Calculated properties

Crystal, Method, Remark, ΔZPE (transition state minus adsorbed state) for passage through the sheet [eV]
atomic sulfur (one atom) on free-standing pristine ML 1H-MoS2, r2SCAN+rVV10, bonds of the sheet break open; the guest pulls one of the sheet's atoms from its place; the atom probably desorbs more easily than it passes; changing places with one of the sheet's atoms may be far easier, 0.02